At the DFT (r2SCAN) level, orthorhombic SnSi$_{3}$O$_{8}$ (Immm, #71) (-2.25% uniaxial strain along [100]) shows a unit cell dimension a of 5.518 Å, a lattice parameter b of 6.094 Å, a lattice parameter c of 6.283 Å, a mass density of 5.202 g/cc, a ⟨d$_{NN}$⟩ of 1.781 Å and a shortest Si–neighbor distance in the first coordination shell of 1.742 Å.

At the DFT (PBEsol) level, tetragonal TiNi$_{2}$Ga intermetallic (P4/mmm, #123) (+0.8% biaxial strain in the (001) plane) shows a DOS within ~0.2 eV of E$_{F}$ of 0.811 states/eV per atom, an average v$_{F}$ of 2.508 10⁵ m/s, a strain energy per atom of 0.870 meV atom⁻¹ and a mean biaxial stress (tension positive) of 1.787 GPa.

According to DFT (r2SCAN), rhombohedral Sn$_{3}$Si$_{4}$Ge$_{7}$ (R3m, #160) (R3m order with 29% unlike pairs) has a volume per atom of 24.4 Å³ per atom.

According to M06-SX, MgCoIrSn (F-43m) has a calculated electronic band gap of 0.00 eV.